Computed values

According to rVV10, Br6 Ge2 Pb1 (C2/m, monoclinic) (remark: doubtful) has a direction-averaged hole mass mh (harmonic mean) of 1.169 m_0.

At the HSE06 level, Co1 Mn1 Rh1 Ti3 (I4/mmm, tetragonal) shows a theoretical electronic band gap of 0.00 eV.

In experiments on unstrained Mn3Ge (D0_22, I4/mmm), the saturation moment per atom is 0.23 μB (298 K, composition Mn3.4Ge). According to r2SCAN, L12 Mn3Ge (+2% biaxial strain in the (001) plane, other dimensions held) has a magnetization M of 2.40 μ_B/atom.

Experimentally, LuPO4 (I41/amd) at ambient pressure has a band gap of 8.3 eV. At the DD-RSH-CAM+SOC level, zircon-type LuPO4 (I41/amd, tetragonal) (at 8 GPa) shows a theoretical electronic band gap of 10.57 eV.

At the rMS-RPBEl level, Hf1 Zn3 (P63/mmc, hexagonal) shows a theoretical electronic band gap of 0.00 eV.

At the LDA level, Hg2Br3I (Cm) (at 2 GPa) (remark: doubtful) shows an average volume per atom of 27.3 A^3/atom.

At the GFN1-xTB (tight binding) level, Al2 In2 N1 P3 (Pmm2, orthorhombic) shows a minimum optical phonon frequency ω_min at the Γ point (imaginary modes negative) of 55.61 cm⁻¹.

According to r2SCAN, C6 Mg1 N6 O6 Pb2 (R-3, rhombohedral) (remark: without LO-TO splitting) has a maximum zone-center phonon frequency (no LO-TO splitting) of 1548 cm⁻¹.

According to r2SCAN, As1 Bi2 H3 Sr3 Zn3 (R3, rhombohedral) has a direction-averaged hole mass mh (harmonic mean) of 0.149 m_0, a largest normal-mode wavenumber at the simulation cell's Brillouin-zone center of 1285 cm⁻¹ and a mixing energy relative to SrZnBiH and SrZnAsH in the P3m1 structure of 7.331 meV atom⁻¹.

At the r2SCAN level, C2 Cr2 Sr1 (I4/mmm, tetragonal) (+0.5% biaxial strain in the (001) plane) shows an average volume per atom of 14.6 A^3/atom.

According to PBEsol, Cu1 Pd3 W2 (Pmm2, orthorhombic) has a DOS near EF (about ±0.2 eV) of 0.553 states/eV per atom, a G_VRH of 106.6 GPa, a polycrystalline Young's modulus (Hill) of 281.1 GPa, a νH of 0.319, a polycrystalline longitudinal sound velocity of 5.239 km/s and a transverse sound velocity vt of the polycrystalline aggregate of 2.700 km/s.

According to LDA, MgCdHg2Se4 (I-42m) has a G_VRH of 11.67 GPa, a polycrystalline Young's modulus (Hill) of 32.79 GPa, an elastic constant C11 of 67.64 GPa, an elastic constant C12 of 56.00 GPa and an elastic constant C13 of 52.55 GPa.